Computed values

According to DFT-HSE06, the Ge_Zr–Ge_Zr complex in monoclinic ZrO2 (charge +1, spin 1/2, about Ci symmetry, nucleus: Zr with 7 O at 2.01 to 2.31 Å, 2.26 Å from the atom with the most spin, mean of 2 alike) (remark: the isotropic part is numerically unsure by about 3 MHz; the isotropic part lacks core polarization) has a ⁹¹Zr isotropic hyperfine coupling constant of 2.52 MHz.